DFT results

compound; space group; system; method; result
Nb1 O8 Ti2 V1; P2/m, no. 10; biaxial ε_∥ = +0.5%, (001) plane; PBEsol; volume per atom 10.7 A^3/atom
Ru1 Si4 Zr4; C2/m, no. 12; -; PET-OMat-S (machine-learned potential); K_0 151 GPa